Calculated properties

Calculations on La2Mg4RuPt (Amm2) with r2SCAN meta-GGA yield a bandwidth of hyperbolic dispersion of 0.00 eV and an interband ε_2 averaged over 800–2500 nm of 34.
Calculations on Sr2Ir3PtAs4 (P-4m2) with r2SCAN meta-GGA yield an average Bader volume per Sr atom of 17.0 Å^3, an average Bader volume per Ir atom of 21.7 Å^3, an average Bader volume per Pt atom of 21.7 Å^3 and an average Bader volume per As atom of 17.6 Å^3.